Calculated properties

PBEsol gives Si–vacancy pair on the Ti sublattice in TiSi (space group Pnma, #62) (remark: the same calculation in r2SCAN missed its lab check on diffusion in compounds; a lower path may exist) a migration barrier counted from the lowest metastable state on its path (along a) of 3.46 eV.